Relaxed structures from a DFT study of one He atom in amorphous Na2Si2O5

They can include metastable forms, forms that only their symmetry keeps from distorting, and reference structures, such as a clean host or a free molecule. Many lattices were held, and may come from another functional. Learned potentials proposed many of the starting structures, and made any amorphous part.

A cell of the film with one added He (1 He, 24 Na, 60 O and 24 Si atoms), relaxed in r2SCAN+rVV10:
109
Lattice="12.013 0.8759 -0.0353 0.8504 10.7735 -0.0115 -0.0292 -0.0181 11.2346" pbc="T T T"
O 8.98 8.144 0.068
Na 8.202 1.315 0.247
O 1.01 2.983 0.23
O 3.187 8.355 0.281
O 11.365 6.899 0.404
Na 2.967 1.554 0.546
O 7.558 10.339 0.492
Na 4.411 6.274 0.616
He 11.925 11.561 0.613
O 5.045 10.178 0.706
Na 7.629 5.84 0.801
O 7.328 3.397 0.879
Na 1.332 7.148 1.209
Si 8.343 9.106 1.181
Si 4.016 9.198 1.418
Si 0.925 3.134 1.803
O 4.936 4.001 1.948
O 9.588 5.546 1.853
Si 10.977 6.276 1.923
O 2.853 5.656 2.038
O 9.476 9.919 2.011
O 7.448 8.08 2.08
Si 6.435 3.263 2.211
O 12.246 5.361 2.348
O 4.846 8.089 2.276
O 2.97 10.053 2.318
O 6.036 1.628 2.39
O 12.009 2.778 2.36
O 2.447 3.03 2.469
Si 3.494 4.368 2.738
O 11.06 7.598 2.879
O 9.967 1.159 2.955
O 0.921 8.542 3.027
Si 6.218 8.351 3.17
O 6.319 9.963 3.37
Si 9.85 10.703 3.371
Si 11.269 1.973 3.524
O 7.127 3.797 3.549
Si 2.091 9.574 3.628
Si 6.064 0.654 3.663
Si 11.805 8.588 3.921
Na 8.809 5.285 3.965
O 8.506 11.253 4.118
O 0.357 0.084 4.206
O 3.715 4.471 4.328
O 10.634 9.703 4.375
Na 2.658 6.566 4.487
O 6.282 7.46 4.469
Na 2.751 2.255 4.676
O 10.604 2.937 4.657
O 3.009 8.947 4.737
O 5.142 1.248 4.831
Na 5.857 5.143 4.782
Na 8.221 2.572 5.23
O 12.521 8.018 5.177
O 10.549 5.515 5.434
Si 11.228 4.119 5.633
O 0.87 3.019 5.679
Na 4.654 8.23 6.197
Si 5.073 1.652 6.417
Na 1.619 8.738 6.439
O 6.26 2.77 6.523
Na 7.409 7.35 6.475
O 7.555 5.038 6.567
Na 9.989 9.944 6.744
O 3.639 2.168 6.775
Na 3.387 4.39 6.812
Na 0.468 5.657 6.764
O 2.92 6.735 6.854
O 8.957 1.468 7.106
O 11.145 3.683 7.241
O 6.321 11.107 7.273
Si 0.864 2.694 7.392
Si 6.783 3.987 7.471
Na 11.104 1.295 7.553
O 8.105 9.156 7.696
O 11.983 9.868 7.82
O 1.1 1.235 7.937
Na 9.484 5.071 7.86
O 5.696 7.165 7.973
O 1.478 3.986 8.066
O 5.437 4.53 8.247
Si 7.326 10.375 8.337
Si 2.731 6.984 8.399
Si 8.551 1.848 8.6
O 7.729 3.329 8.641
Na 3.174 0.887 8.679
O 1.143 6.742 8.842
O 2.971 8.567 8.847
Si 5.293 6.026 8.996
O 7.412 0.729 9.111
Si 12.146 8.932 9.071
O 3.641 6.031 9.374
Na 7.43 7.71 9.427
O 10.746 8.255 9.49
O 6.305 9.839 9.548
O 9.67 1.997 9.749
O 9.404 5.977 9.91
Na 12.087 2.182 10.121
Na 1.389 4.686 10.119
Si 2.448 9.232 10.268
Na 5.912 3.422 10.362
O 6.068 5.986 10.396
O 0.862 8.769 10.409
O 2.737 10.754 10.438
O 4.913 1.459 10.603
Si 10.124 7.218 10.564
Si 6.143 10.742 10.916
Na 9.348 3.979 11.076

A cell of the film with one added He (1 He, 24 Na, 60 O and 24 Si atoms), relaxed in r2SCAN+rVV10:
109
Lattice="12.013 0.8759 -0.0353 0.8504 10.7735 -0.0115 -0.0292 -0.0181 11.2346" pbc="T T T"
O 8.956 8.111 0.076
O 1.036 2.999 0.21
Na 8.208 1.312 0.256
O 3.159 8.367 0.284
O 11.366 6.906 0.394
Na 2.99 1.567 0.548
O 7.559 10.327 0.489
Na 4.403 6.277 0.621
O 5.049 10.17 0.691
Na 7.625 5.846 0.811
O 7.329 3.405 0.881
Na 1.333 7.137 1.208
Si 8.324 9.085 1.184
Si 4.005 9.212 1.408
Si 0.934 3.142 1.782
O 9.592 5.565 1.851
Si 10.986 6.288 1.916
O 4.936 4.002 1.956
O 2.856 5.661 2.05
O 9.464 9.887 2.013
O 7.422 8.068 2.088
Si 6.435 3.265 2.213
O 12 2.78 2.307
O 12.249 5.363 2.333
O 4.822 8.101 2.274
O 2.981 10.089 2.312
O 6.038 1.629 2.385
O 2.446 3.031 2.468
Si 3.493 4.369 2.746
O 9.967 1.157 2.877
O 11.087 7.612 2.867
O 0.951 8.551 3.006
Si 6.191 8.355 3.174
Si 9.858 10.707 3.343
O 6.324 9.966 3.369
Si 11.257 1.977 3.472
O 7.129 3.795 3.553
Si 2.099 9.6 3.616
Si 6.073 0.656 3.659
Na 8.845 5.239 3.949
Si 11.831 8.61 3.902
O 8.521 11.26 4.102
O 0.342 0.1 4.173
O 3.713 4.469 4.336
O 10.669 9.737 4.352
Na 2.676 6.591 4.486
O 6.223 7.47 4.477
O 10.583 2.938 4.605
Na 2.758 2.239 4.667
O 3.012 8.991 4.738
O 5.157 1.253 4.83
Na 5.858 5.146 4.78
He 9.043 7.625 4.861
Na 8.212 2.573 5.244
O 12.536 8.043 5.165
O 10.582 5.502 5.409
Si 11.233 4.092 5.604
O 0.867 2.964 5.657
Na 4.638 8.255 6.196
Si 5.073 1.655 6.417
Na 1.616 8.773 6.435
O 6.254 2.777 6.531
Na 7.362 7.341 6.482
O 7.555 5.041 6.579
Na 0.457 5.676 6.735
Na 9.981 9.948 6.73
O 3.636 2.165 6.77
Na 3.376 4.392 6.805
O 2.899 6.755 6.86
O 8.95 1.469 7.109
O 11.131 3.653 7.21
O 6.321 11.11 7.271
Si 0.852 2.68 7.376
Si 6.778 3.991 7.482
Na 11.094 1.297 7.579
O 8.098 9.152 7.681
Na 9.494 5.071 7.847
O 11.968 9.868 7.807
O 1.095 1.235 7.955
O 1.448 3.994 8.025
O 5.675 7.174 7.977
O 5.431 4.536 8.253
Si 7.326 10.371 8.329
Si 2.715 7.001 8.406
Si 8.545 1.844 8.606
Na 3.177 0.888 8.682
O 7.722 3.326 8.651
O 1.129 6.763 8.865
O 2.957 8.583 8.853
Si 5.278 6.032 9
O 7.412 0.72 9.111
Si 12.128 8.956 9.075
O 3.625 6.04 9.375
Na 7.424 7.71 9.423
O 10.728 8.288 9.507
O 6.306 9.834 9.54
O 9.668 1.992 9.754
O 9.422 5.976 9.891
Na 1.375 4.687 10.082
Na 12.083 2.165 10.153
Si 2.433 9.254 10.272
Na 5.913 3.426 10.365
O 6.057 5.992 10.399
O 0.837 8.827 10.402
O 2.75 10.77 10.449
O 4.927 1.456 10.599
Si 10.12 7.221 10.56
Si 6.148 10.737 10.907
Na 9.345 3.984 11.067

A cell of the film with one added He (1 He, 24 Na, 60 O and 24 Si atoms), relaxed in r2SCAN+rVV10:
109
Lattice="12.013 0.8759 -0.0353 0.8504 10.7735 -0.0115 -0.0292 -0.0181 11.2346" pbc="T T T"
O 8.97 8.11 0.074
Na 8.194 1.311 0.238
O 0.97 2.981 0.216
O 3.175 8.374 0.273
O 11.376 6.894 0.407
Na 3 1.583 0.535
O 7.565 10.321 0.493
Na 4.402 6.28 0.58
O 5.051 10.176 0.705
Na 7.62 5.843 0.811
O 7.329 3.396 0.88
Na 1.332 7.155 1.199
Si 8.338 9.082 1.182
Si 4.013 9.204 1.414
Si 0.914 3.12 1.789
O 9.585 5.553 1.847
O 4.933 4 1.94
Si 10.981 6.27 1.927
O 2.844 5.651 2
O 9.477 9.885 2.013
O 7.435 8.061 2.078
Si 6.429 3.26 2.207
O 12.017 2.749 2.343
O 4.835 8.086 2.269
O 2.972 10.059 2.32
O 6.027 1.625 2.386
O 2.444 3.026 2.44
O 12.234 5.337 2.357
Si 3.484 4.371 2.714
O 9.975 1.138 2.923
O 11.073 7.589 2.884
O 0.931 8.534 3.027
Si 6.206 8.342 3.165
O 6.321 9.954 3.363
Si 9.853 10.69 3.358
Si 11.269 1.956 3.51
O 7.118 3.793 3.548
Si 2.096 9.57 3.629
Si 6.064 0.646 3.656
Si 11.813 8.587 3.922
Na 8.798 5.282 3.955
O 8.51 11.249 4.101
O 0.351 0.072 4.21
O 3.696 4.48 4.305
O 10.639 9.702 4.371
Na 2.653 6.568 4.492
O 6.265 7.452 4.464
O 10.603 2.929 4.636
Na 2.739 2.273 4.66
O 3.016 8.947 4.737
O 5.146 1.234 4.83
Na 5.842 5.137 4.776
Na 8.211 2.57 5.22
O 12.524 8.025 5.184
O 10.54 5.51 5.416
Si 11.222 4.114 5.616
O 0.863 3.021 5.676
Na 4.652 8.224 6.192
Si 5.064 1.653 6.411
Na 1.626 8.762 6.442
O 6.252 2.768 6.518
Na 7.409 7.348 6.455
O 7.552 5.033 6.558
Na 9.983 9.948 6.734
O 3.629 2.178 6.756
Na 3.365 4.397 6.82
Na 0.449 5.679 6.775
O 2.901 6.747 6.865
O 8.952 1.471 7.099
O 11.129 3.675 7.224
O 6.297 11.115 7.286
Si 0.846 2.7 7.39
Na 11.1 1.297 7.529
Si 6.776 3.987 7.463
O 8.095 9.163 7.672
O 11.975 9.872 7.81
O 1.091 1.243 7.937
Na 9.478 5.061 7.852
O 5.709 7.17 7.955
O 1.447 3.998 8.068
O 5.431 4.537 8.237
Si 7.319 10.374 8.329
Si 2.726 7.008 8.409
Si 8.546 1.845 8.596
O 7.722 3.327 8.636
Na 3.173 0.891 8.659
O 2.963 8.597 8.841
O 1.143 6.772 8.88
Si 5.301 6.037 8.982
O 7.411 0.724 9.102
Si 12.142 8.967 9.083
O 3.655 6.069 9.373
Na 7.444 7.71 9.413
O 10.748 8.291 9.522
O 6.311 9.826 9.547
O 9.662 1.994 9.749
O 9.447 5.974 9.888
Na 12.073 2.148 10.136
Na 1.262 4.706 10.121
Si 2.451 9.267 10.265
Na 5.94 3.425 10.352
O 6.083 5.987 10.379
O 0.852 8.845 10.404
O 2.768 10.783 10.436
O 4.947 1.452 10.603
He 3.517 3.737 10.583
Si 10.136 7.218 10.567
Si 6.153 10.73 10.914
Na 9.36 3.983 11.081

A cell of the film with one added He (1 He, 24 Na, 60 O and 24 Si atoms), relaxed in r2SCAN+rVV10:
109
Lattice="12.013 0.8759 -0.0353 0.8504 10.7735 -0.0115 -0.0292 -0.0181 11.2346" pbc="T T T"
O 8.954 8.118 0.068
Na 8.234 1.302 0.234
O 1.025 2.984 0.226
O 3.182 8.357 0.275
O 11.362 6.905 0.405
O 7.559 10.342 0.493
Na 2.994 1.554 0.578
Na 4.403 6.272 0.606
O 5.053 10.17 0.705
Na 7.617 5.843 0.798
O 7.324 3.387 0.872
Na 1.332 7.145 1.179
Si 8.336 9.1 1.175
Si 4.017 9.194 1.412
Si 0.932 3.132 1.797
O 9.584 5.529 1.829
O 4.935 4.017 1.939
Si 10.969 6.266 1.916
O 2.842 5.659 2.029
O 9.484 9.907 1.989
O 7.447 8.084 2.089
Si 6.428 3.264 2.204
O 12.028 2.76 2.344
O 12.238 5.351 2.343
O 4.846 8.085 2.271
O 2.964 10.046 2.307
O 6.002 1.637 2.388
O 2.451 3.034 2.471
Si 3.493 4.377 2.731
O 9.979 1.15 2.906
O 11.027 7.579 2.885
O 0.9 8.522 2.997
Si 6.213 8.352 3.171
Si 9.852 10.705 3.341
O 6.311 9.965 3.375
Si 11.277 1.955 3.502
O 7.124 3.798 3.541
Si 2.077 9.543 3.603
Si 6.056 0.659 3.657
Na 8.798 5.303 3.946
Si 11.784 8.582 3.905
O 8.509 11.267 4.082
O 0.35 0.054 4.192
O 3.714 4.484 4.322
O 10.626 9.711 4.357
Na 2.616 6.549 4.479
O 6.275 7.459 4.468
O 10.613 2.915 4.638
Na 2.762 2.274 4.684
O 2.99 8.892 4.698
O 5.147 1.248 4.838
Na 5.852 5.14 4.779
Na 8.229 2.576 5.219
O 12.495 8.021 5.168
O 10.548 5.5 5.4
Si 11.229 4.106 5.612
O 0.87 3.006 5.677
Na 4.632 8.159 6.157
Si 5.091 1.672 6.42
Na 1.606 8.735 6.416
O 6.271 2.798 6.501
Na 7.4 7.356 6.476
O 7.561 5.059 6.579
Na 9.996 9.948 6.737
O 3.658 2.191 6.783
Na 3.374 4.412 6.815
Na 0.445 5.69 6.777
O 2.874 6.74 6.87
He 3.768 10.244 6.87
O 8.96 1.469 7.106
O 11.131 3.681 7.223
O 6.36 11.144 7.284
Si 0.847 2.713 7.397
Si 6.788 3.999 7.472
Na 11.11 1.306 7.572
O 8.112 9.16 7.691
Na 9.489 5.07 7.847
O 11.988 9.871 7.815
O 1.098 1.27 7.975
O 5.68 7.165 7.96
O 1.452 4.019 8.053
O 5.437 4.531 8.248
Si 7.344 10.382 8.34
Si 2.711 6.993 8.418
Si 8.559 1.85 8.602
O 7.729 3.327 8.641
Na 3.189 0.996 8.733
O 1.13 6.762 8.896
O 2.962 8.571 8.859
Si 5.286 6.029 8.99
O 7.437 0.723 9.127
Si 12.141 8.967 9.092
O 3.635 6.033 9.375
Na 7.432 7.705 9.411
O 10.738 8.31 9.525
O 6.318 9.839 9.544
O 9.685 2.005 9.746
O 9.434 5.987 9.882
Na 1.364 4.689 10.119
Na 12.086 2.157 10.159
Si 2.453 9.256 10.272
Na 5.911 3.419 10.361
O 6.067 5.994 10.387
O 0.852 8.841 10.415
O 2.771 10.772 10.448
O 4.911 1.456 10.596
Si 10.125 7.23 10.561
Si 6.145 10.739 10.911
Na 9.349 3.984 11.07

A cell of the film with one added He (1 He, 24 Na, 60 O and 24 Si atoms), relaxed in r2SCAN+rVV10:
109
Lattice="12.013 0.8759 -0.0353 0.8504 10.7735 -0.0115 -0.0292 -0.0181 11.2346" pbc="T T T"
O 8.919 8.136 0.028
Na 8.227 1.316 0.233
O 0.994 2.999 0.196
O 3.234 8.336 0.186
O 11.324 6.95 0.419
Na 2.965 1.588 0.514
O 7.542 10.361 0.527
Na 4.394 6.265 0.582
O 5.023 10.21 0.731
Na 7.582 5.836 0.816
O 7.304 3.388 0.869
Na 1.321 7.17 1.153
Si 8.327 9.1 1.165
Si 4.004 9.169 1.37
Si 0.91 3.155 1.767
O 9.557 5.518 1.805
O 4.92 4.041 1.917
Si 10.931 6.273 1.911
O 2.834 5.699 2.015
O 9.5 9.88 1.97
O 7.448 8.073 2.077
Si 6.405 3.275 2.199
O 4.851 8.085 2.242
O 2.871 9.941 2.229
O 12.028 2.774 2.327
O 12.214 5.369 2.318
O 5.97 1.655 2.399
O 2.43 3.079 2.428
Si 3.476 4.408 2.706
O 9.988 1.137 2.854
O 10.959 7.549 2.929
O 0.862 8.467 3.01
He 3.424 0.883 3.138
Si 6.21 8.352 3.154
Si 9.864 10.698 3.312
O 6.328 9.962 3.359
Si 11.273 1.949 3.467
O 7.098 3.816 3.535
Si 6.072 0.656 3.65
Si 2.041 9.505 3.576
Na 8.774 5.314 3.931
Si 11.745 8.553 3.927
O 8.528 11.279 4.042
O 0.337 0.036 4.145
O 3.696 4.495 4.298
O 10.612 9.715 4.357
Na 2.59 6.548 4.481
O 6.261 7.463 4.455
O 10.599 2.893 4.614
Na 2.745 2.338 4.667
O 2.978 8.902 4.683
Na 5.83 5.15 4.778
O 5.205 1.214 4.869
Na 8.201 2.575 5.214
O 12.458 8.01 5.197
O 10.512 5.475 5.395
Si 11.204 4.085 5.594
O 0.847 3.005 5.651
Na 4.617 8.203 6.157
Si 5.079 1.663 6.43
Na 1.596 8.754 6.406
O 6.262 2.784 6.532
Na 7.385 7.368 6.463
O 7.54 5.059 6.575
O 3.637 2.192 6.741
Na 9.975 9.949 6.732
Na 3.375 4.398 6.823
Na 0.435 5.648 6.769
O 2.877 6.718 6.831
O 8.927 1.47 7.1
O 11.12 3.659 7.206
O 6.284 11.146 7.344
Si 0.838 2.684 7.366
Si 6.779 4.001 7.478
Na 11.075 1.303 7.566
O 8.079 9.177 7.687
Na 9.489 5.091 7.808
O 11.972 9.881 7.802
O 1.089 1.23 7.915
O 1.445 3.982 8.038
O 5.667 7.173 7.951
O 5.423 4.535 8.245
Si 2.704 6.989 8.373
Si 7.314 10.386 8.363
Na 3.177 0.915 8.648
Si 8.54 1.852 8.599
O 7.724 3.339 8.65
O 2.952 8.58 8.781
O 1.121 6.762 8.85
Si 5.272 6.037 8.979
O 7.415 0.732 9.133
Si 12.138 8.969 9.068
O 3.618 6.039 9.35
Na 7.413 7.707 9.408
O 10.736 8.322 9.516
O 6.314 9.831 9.584
O 9.677 1.997 9.733
O 9.437 6 9.854
Na 12.082 2.151 10.139
Na 1.377 4.693 10.083
Si 2.471 9.248 10.216
Na 5.891 3.43 10.358
O 6.053 5.999 10.376
O 0.875 8.825 10.388
O 2.778 10.766 10.398
Si 10.107 7.247 10.547
O 4.907 1.466 10.596
Si 6.131 10.754 10.936
Na 9.311 3.996 11.017

A cell of the film with one added He (1 He, 24 Na, 60 O and 24 Si atoms), relaxed in r2SCAN+rVV10:
109
Lattice="12.013 0.8759 -0.0353 0.8504 10.7735 -0.0115 -0.0292 -0.0181 11.2346" pbc="T T T"
O 9.003 8.166 0.069
O 1.013 2.976 0.234
Na 8.243 1.333 0.256
O 3.209 8.369 0.285
O 11.382 6.912 0.407
O 7.584 10.362 0.498
Na 2.989 1.566 0.55
Na 4.415 6.281 0.592
O 5.071 10.189 0.713
He 12.04 11.576 0.666
Na 7.636 5.842 0.819
O 7.347 3.405 0.883
Na 1.348 7.164 1.213
Si 8.364 9.124 1.184
Si 4.039 9.211 1.422
Si 0.941 3.142 1.805
O 9.603 5.563 1.862
Si 10.995 6.29 1.926
O 4.957 4.014 1.951
O 2.873 5.67 2.034
O 9.5 9.932 2.017
O 7.467 8.097 2.08
Si 6.453 3.27 2.215
O 12.264 5.372 2.345
O 4.865 8.1 2.281
O 2.991 10.068 2.321
O 6.049 1.638 2.395
O 12.03 2.791 2.381
O 2.466 3.044 2.465
Si 3.512 4.382 2.735
O 11.085 7.611 2.883
O 9.988 1.172 2.968
O 0.943 8.557 3.03
Si 6.239 8.361 3.173
O 6.337 9.972 3.38
Si 9.87 10.714 3.379
Si 11.29 1.983 3.542
O 7.147 3.802 3.553
Si 2.114 9.586 3.633
Si 6.082 0.663 3.669
Si 11.828 8.602 3.924
Na 8.83 5.29 3.981
O 8.525 11.263 4.123
O 0.378 0.09 4.22
O 3.731 4.486 4.326
O 10.656 9.714 4.382
Na 2.681 6.582 4.486
O 6.305 7.467 4.469
Na 2.771 2.27 4.677
O 10.626 2.943 4.679
O 3.036 8.957 4.736
O 5.162 1.26 4.837
Na 5.875 5.153 4.775
Na 8.241 2.577 5.239
O 12.548 8.031 5.179
O 10.573 5.528 5.442
Si 11.252 4.133 5.646
O 0.893 3.031 5.687
Na 4.679 8.238 6.195
Si 5.096 1.662 6.423
Na 1.656 8.741 6.441
O 6.288 2.773 6.532
Na 7.43 7.357 6.482
O 7.581 5.045 6.562
O 3.663 2.185 6.778
Na 3.416 4.405 6.798
Na 0.507 5.677 6.766
Na 10.017 9.949 6.758
O 2.942 6.743 6.86
O 8.989 1.474 7.111
O 11.173 3.704 7.256
O 6.338 11.115 7.279
Si 0.893 2.712 7.401
Na 11.143 1.306 7.502
Si 6.813 3.996 7.472
O 8.127 9.166 7.703
O 12.016 9.878 7.818
O 1.127 1.252 7.945
Na 9.509 5.099 7.861
O 5.721 7.175 7.973
O 1.514 4.004 8.068
O 5.467 4.54 8.247
Si 7.348 10.386 8.342
Si 2.757 6.993 8.406
Si 8.581 1.856 8.605
O 7.765 3.343 8.641
Na 3.205 0.926 8.692
O 2.999 8.576 8.849
O 1.169 6.754 8.855
Si 5.322 6.035 8.996
O 7.433 0.745 9.11
Si 12.174 8.948 9.074
O 3.671 6.043 9.38
Na 7.446 7.725 9.444
O 10.773 8.275 9.495
O 6.331 9.852 9.557
O 9.693 2.002 9.761
O 9.425 5.998 9.91
Na 1.378 4.682 10.124
Na 0.079 1.275 10.154
Si 2.478 9.246 10.269
Na 5.94 3.433 10.358
O 6.096 5.994 10.396
O 0.889 8.794 10.408
O 2.774 10.767 10.438
O 4.933 1.473 10.604
Si 10.145 7.238 10.565
Si 6.166 10.758 10.922
Na 9.368 3.992 11.068

A cell of the film with one added He (1 He, 24 Na, 60 O and 24 Si atoms), relaxed in r2SCAN+rVV10:
109
Lattice="10.5863 -0.2178 0.1913 -0.2059 11.5864 0.1078 0.2022 0.1109 12.012" pbc="T T T"
O 6.306 1.397 0.237
Na 1.044 5.818 0.513
O 4.77 3.453 0.655
O 2.24 0.59 0.85
O 9.84 2.348 0.992
Si 9.078 3.711 1.087
Na 3.923 10.858 1.077
O 7.432 3.586 1.16
Si 4.198 4.945 1.208
O 3.837 8.18 1.296
O 9.176 9.746 1.445
Na 10.359 0.25 1.513
O 2.671 4.796 1.653
Na 2.744 2.522 1.781
O 5.236 5.417 2.301
O 8.693 7.252 2.297
O 9.412 4.605 2.475
O 1.606 7.859 2.716
Si 8.806 8.884 2.698
Si 3.221 8.238 2.815
He 6.846 1.338 2.936
Na 6.063 3.497 3.047
Na 6.115 7.215 3.061
O 3.2 9.864 3.098
Si 9.018 5.971 3.239
O 7.398 9.2 3.466
O 3.996 2.836 3.655
Na 3.539 5.178 3.927
O 4.012 7.461 3.929
Si 0.545 7.966 3.943
O 10 8.896 3.868
O 7.712 5.786 4.192
O 10.328 6.316 4.163
O 5.373 10.599 4.306
O 3.266 0.365 4.464
Si 3.778 10.505 4.485
Na 10.515 3.629 4.716
Si 6.85 10.065 4.788
Si 3.831 1.845 4.859
O 7.796 11.392 4.89
O 6.881 3.518 5.143
O 9.936 1.626 5.411
O 1.167 8.227 5.389
Si 7.602 4.943 5.608
O 5.223 1.541 5.681
O 3.38 9.63 5.771
Si 8.846 0.622 5.964
O 2.738 2.367 5.959
Na 4.719 7.787 6.124
O 6.775 9.149 6.085
Na 1.121 0.581 6.25
O 1.334 4.56 6.202
Si 6.413 2.425 6.269
O 8.976 4.695 6.295
O 4.007 4.688 6.361
Na 9.736 9.206 6.447
O 6.42 5.728 6.49
Na 0.131 6.304 6.633
Si 2.109 8.958 6.614
Si 2.626 3.83 6.686
O 7.615 1.499 6.8
O 9.131 11.158 7.152
O 1.232 10.079 7.305
Si 5.294 4.878 7.381
Na 10.146 3.082 7.459
O 2.701 7.814 7.541
O 5.936 3.349 7.551
Na 7.319 7.604 7.747
O 9.518 7.584 7.881
Na 7.098 10.666 7.958
O 3.342 0.885 8.333
O 0.741 1.623 8.291
O 2.712 3.474 8.317
O 4.932 5.562 8.741
Si 2.17 1.979 8.814
Na 7.63 2.611 9.025
O 4.825 10.336 9.042
Na 10.354 10.813 9.005
Na 2.655 6.204 9.064
Si 4.222 0.084 9.418
Si 9.781 7.354 9.428
O 0.284 6.243 9.514
Na 1.94 9.061 9.467
O 9.495 3.671 9.554
O 7.057 8.991 9.562
O 5.376 1.117 9.952
Na 4.502 3.542 10.011
O 8.547 6.323 10.04
O 8.022 0.561 10.17
Si 5.715 9.491 10.196
Si 9.62 5.054 10.281
O 10.212 8.627 10.275
O 2.329 2.006 10.462
Na 6.345 6.065 10.459
Na 10.034 1.736 10.664
O 6.666 3.742 10.674
O 3.027 11.142 10.722
O 4.793 8.323 10.797
Si 6.636 0.576 10.92
O 0.412 11.564 11.121
Na 8.664 10.015 11.226
Si 2.062 0.573 11.329
O 2.287 7.653 11.374
O 5.939 10.615 11.428
Si 3.796 7.573 11.841
O 9.759 4.895 11.93
O 4.431 6.053 11.865
Na 0.616 9.28 12.043
Si 6.481 3.167 12.123

A cell of the film with one added He (1 He, 24 Na, 60 O and 24 Si atoms), relaxed in r2SCAN+rVV10:
109
Lattice="10.5863 -0.2178 0.1913 -0.2059 11.5864 0.1078 0.2022 0.1109 12.012" pbc="T T T"
O 6.304 1.394 0.243
He 6.854 7.639 0.397
Na 1.057 5.819 0.551
O 4.778 3.454 0.664
O 2.231 0.591 0.853
O 9.858 2.351 0.995
Si 9.089 3.71 1.09
Na 3.915 10.86 1.08
O 7.443 3.575 1.161
Si 4.217 4.948 1.223
O 3.83 8.188 1.291
Na 10.361 0.252 1.527
O 9.195 9.744 1.454
O 2.691 4.803 1.673
Na 2.756 2.521 1.774
O 5.262 5.407 2.314
O 8.709 7.254 2.309
O 9.415 4.604 2.481
O 1.6 7.853 2.715
Si 8.816 8.886 2.707
Si 3.214 8.238 2.81
Na 6.076 3.459 3.041
Na 6.117 7.215 3.081
O 3.18 9.864 3.097
Si 9.021 5.969 3.248
O 7.402 9.211 3.46
O 4.008 2.829 3.656
Na 3.566 5.173 3.944
O 4.01 7.464 3.922
Si 0.547 7.96 3.95
O 10.002 8.894 3.884
O 7.712 5.789 4.197
O 10.33 6.31 4.175
O 5.361 10.602 4.281
O 3.257 0.367 4.466
Si 3.767 10.507 4.479
Na 10.515 3.637 4.713
Si 6.841 10.084 4.771
Si 3.829 1.843 4.863
O 7.773 11.424 4.868
O 6.869 3.52 5.145
O 9.931 1.635 5.404
O 1.175 8.218 5.393
Si 7.595 4.944 5.611
O 5.217 1.538 5.694
O 3.378 9.633 5.768
Si 8.837 0.632 5.949
O 2.733 2.373 5.956
Na 4.712 7.789 6.12
O 6.765 9.172 6.072
Na 1.108 0.584 6.249
O 1.328 4.564 6.206
Si 6.407 2.428 6.274
O 8.967 4.693 6.301
O 4.002 4.691 6.366
Na 9.734 9.203 6.443
O 6.412 5.733 6.49
Na 0.124 6.306 6.637
Si 2.11 8.96 6.616
Si 2.62 3.833 6.689
O 7.614 1.505 6.801
O 9.122 11.157 7.128
O 1.225 10.079 7.301
Si 5.289 4.882 7.385
Na 10.14 3.085 7.46
O 2.708 7.823 7.547
O 5.933 3.353 7.555
Na 7.313 7.638 7.725
O 9.507 7.587 7.882
Na 7.091 10.691 7.955
O 3.332 0.887 8.338
O 0.731 1.622 8.293
O 2.704 3.475 8.319
O 4.927 5.564 8.746
Si 2.159 1.98 8.817
Na 7.632 2.62 9.027
O 4.812 10.342 9.04
Na 10.339 10.807 8.998
Na 2.656 6.214 9.076
Si 4.213 0.088 9.422
Si 9.774 7.358 9.428
O 0.283 6.251 9.509
O 7.05 9.003 9.546
Na 1.94 9.063 9.469
O 9.498 3.677 9.559
O 5.369 1.12 9.956
Na 4.505 3.543 10.01
O 8.549 6.326 10.051
O 8.017 0.567 10.17
Si 5.708 9.494 10.187
Si 9.625 5.06 10.286
O 10.207 8.633 10.274
O 2.317 2.008 10.466
Na 6.347 6.067 10.455
Na 10.033 1.742 10.666
O 6.667 3.743 10.677
O 3.02 11.145 10.728
O 4.786 8.325 10.787
Si 6.63 0.576 10.921
O 0.403 11.564 11.123
Na 8.682 10.041 11.237
Si 2.052 0.575 11.333
O 2.29 7.636 11.37
O 5.935 10.615 11.424
Si 3.8 7.572 11.839
O 9.769 4.899 11.936
O 4.451 6.059 11.881
Na 0.616 9.267 12.045
Si 6.486 3.165 12.126
